According to r2SCAN+rVV10, a surface Ti atom (bonded to 5 O, and to S of the adsorbate; 2.6 Å below the adsorbate-free surface's top heavy atom) beside intact adsorbed EtSH on chlorinated rutile TiO2(110), with 2.6 terminal Cl and 2.6 bridging Cl per nm² (coverage 0.87 per nm²) has a shortest bond length Ti-O of 1.90 Å, a longest bond length Ti-O of 2.00 Å and a bond length Ti-S (to the adsorbate) of 2.66 Å.